- amorphous In-Ga-Zn oxide (In:Ga:Zn = 5:1:6), O atom (bonded to 1 In, 1 Ga and 2 Zn; 2.82 Å from the defect) at interstitial H (charge -1; as H on metal; nearest metals Zn at 1.7 Å, In at 2.0 Å, In at 2.6 Å, Zn at 3.0 Å and Ga at 3.1 Å): r2SCAN (remark: such values missed their lab check; a learned potential made the glass; usually not the lowest form at this charge) electric quadrupole coupling constant C_Q of the O-17 nucleus -2.96 MHz, quadrupolar asymmetry parameter η_Q 0.44
- a regular O atom near the interface of amorphous SiO2 on β-Ga2O3(-201), 1.3 Å into the amorphous SiO2 from interface 2, total charge +1, reaction: among the atoms of O-H, a step that breaks Ga-O, Ga-O and O-H and forms O-H: r2SCAN (remark: one path at one site in one model; a more direct path may be much lower; not checked against measurements) E_TS − E_IS 0.76 eV
- bare Co(0001) surface, C atom (in C4H9S; bonded to 2 H, C and S) of reacted BuSH (split into C4H9S (on Co) and H (on Co)), coverage 1.19 × 10¹⁴ cm⁻²: r2SCAN+rVV10 (remark: other products may be lower) carbon–hydrogen bond length 1.09 Å, bond length d(C-C) 1.52 Å, carbon–sulfur bond length 1.86 Å, height along the surface normal, measured from the adsorbate-free slab's topmost heavy atom 3.3 Å
- diamond cubic Si [Fd-3m], interstitial C, charge +1, spin 1/2, about C2v symmetry, nucleus: Si with 4 Si at 2.34 to 2.36 Å, 6.77 Å from the atom with the most spin, mean of 4 alike: HSE06 (remark: the isotropic part lacks core polarization) ²⁹Si principal hyperfine coupling constant (smallest in magnitude) -3.32 MHz, middle principal silicon-29 HFC value by magnitude -3.50 MHz, largest-magnitude principal value of the ²⁹Si hyperfine tensor -4.25 MHz
- amorphous HfO2 on an amorphous Al2O3 substrate, O atom (bonded to 1 Al at 1.70 Å and 1 Hf at 1.90 Å with an angle of 148°; 5.2 Å from the defect's centre; 0.6 Å into the amorphous Al2O3 from the interface) at interstitial H (charge -1; 0.1 Å into the amorphous HfO2 from the interface) in a stack: PBEsol ΔSCF on HSE06 geometries (remark: atoms' shifts narrowly missed their lab check; one small model of the interface; includes a wider rearrangement of the stack) defect-induced shift in the O 1s binding energy of the same atom -0.81 eV, initial-state contribution to the O 1s core-level shift relative to the same atom without the defect -0.77 eV, O 1s ΔBE, final-state part (with defect minus without, same atom) -0.04 eV
- Ge-H oxidation step for SiGe in aqueous PAA (peracetic acid) modeled with the Ge(SiH3)2F-H cluster, stepwise oxidative pathway, 1 M etchant, 3 added explicit waters: ωB97M-V/SMD//B3LYP-D4 (remark: this method missed its lab check; no saddle was found, so a constrained structure stands in for it) ΔG_TS1 relative to the sum of the isolated reactants (Ge–O bond making, T = 25 °C) 24.9 kJ/mol
- Hf(NEt2)4 adsorbed on α-cristobalite SiO2(101) with 2.4 OSiMe3 and 2.4 OH per nm², intact molecule, surface coverage 0.61 nm^-2: r2SCAN+rVV10 (remark: one of several forms of this termination) energy cost of deforming the surface to its adsorbed geometry 0.15 eV, molecular deformation energy on adsorption 0.09 eV, E_int between the deformed adsorbate and surface -1.13 eV, nonlocal dispersion component of E_ads -0.92 eV
- GaN [P6_3mc, no. 186], ordered substitutional alloy with Al occupying 1/4 of the Ga sites, WZ, Ga3AlN4 cell, P3m1, net charge 0, full Al (0001) planes, pure shear on the (10-10)[-12-10] slip system, other σ_ij relaxed: RPBE (remark: not checked against measurements; earlier instabilities weren't tested) ideal shear strength (first maximum of the true stress) 18.7 GPa, engineering shear strain γ at the ideal shear strength 28 %, relative change in ideal shear strength τ_max vs. the pure host 0.8 %